First-principles data

Formula	Case	Method	Remark	Shortest adsorbate–surface C–Ru distance [angstrom]
HfCp2Me2 adsorbed on Ru(0001), with a quarter layer of O in hcp hollows (2×2)	adsorbed without dissociation, 0.99/nm²	rev-vdW-DF2	at best metastable, as a reacted form is lower in r2SCAN+rVV10	2.16